{"compound": "NaBiSe2", "space_group": "P3m1", "method": "PET-MAD-S 1.6+D3(BJ) (machine-learned potential)", "elastic constant C11 [GPa]": 39.75, "elastic constant C12 [GPa]": 45.85, "elastic constant C13 [GPa]": 9.33, "elastic constant C33 [GPa]": 34.60, "elastic constant C44 [GPa]": 6.91, "maximum zone-centre phonon frequency ω_max of the modelled cell [cm-1]": 205.4}
{"compound": "EuIn2SiGe", "space_group": "P4mm", "system": "SL with (m, n) = (1, 1)", "method": "PET-OMat-S (machine-learned potential)", "elastic constant C11 [GPa]": 65.07, "elastic constant C12 [GPa]": 22.53, "elastic constant C13 [GPa]": 20.91, "elastic constant C33 [GPa]": 51.75, "elastic constant C44 [GPa]": -6.02, "maximum zone-centre phonon frequency ω_max of the modelled cell [cm-1]": 213.5}